At the PBE level, the (100) surface of TiTaGe2Si2 (C2) (6.5 Å film) shows a DOS near E_F (about ±0.2 eV) of 0.578 states/eV per atom.
At the GLLB-SC level, the (0 1 0) face of O5Ta2 (Cmmm, No. 65) (13.0 Å film) shows a calculated bandgap energy of 2.84 eV. Measurements on bulk O5Ta2 (phase not stated) find a band gap of 4.0 eV.
According to r²SCAN, Br9Cs3Sb2 (P-3m1, No. 164) (remark: doubtful: it includes the strain energy of another functional's geometry) has a formation energy from the elements of -1.47 eV/atom.
At the PET-MAD-S 1.6+D3(BJ) (machine-learned potential) level, GeN8SiSnZn4Zr (P1, No. 1) shows a bulk modulus K of 168 GPa.
At the LDA level, Hg3MgO2S2 (P3m1, No. 156) shows a highest phonon frequency at q = 0 for the cell used in the calculation of 422.6 1/cm.
At the HSE06 level, the (11-20) face of ordered Sc0.5Ga0.5N (P3m1, No. 156) (5.0 Å film) shows an E_vac − E_CBM of 2.46 eV.
According to PBE, ordered Sn0.5Si0.5O2 (C2, No. 5) has a directionally averaged hole effective mass (harmonic mean) of 2.295 mₑ and a highest phonon frequency at q = 0 for the cell used in the calculation of 1054 1/cm.
According to PBEsol, Ti2WNbSi4 (Pmm2) has a DOS near E_F (about ±0.4 eV) of 0.518 states/eV per atom.
At the HSE06@PBE level, the (0 0 1) face of ordered Si0.5Ge0.5 (C2/m, No. 12) (13.4 Å film, hydrogen-capped) shows a calculated smallest direct gap of 1.824 eV.
At the PBEsol level, the (1 0 0) face of CMo2Si (Pmn21, No. 31) (7.5 Å film) shows a workfunction of 4.47 eV.
According to PBEsol, Ga4AlAs2Sb3 (P1) (remark: doubtful: the gap is so narrow that the bands may be crossed or inverted) has a calculated bandgap energy of 0.03 eV.
At the r²SCAN level, AsGa6N5 (P31m, No. 157) (remark: doubtful: it includes the strain energy of another functional's geometry) shows a ΔE_mix vs. P63mc GaN and P63mc GaAs of 150.2 meV atom⁻¹.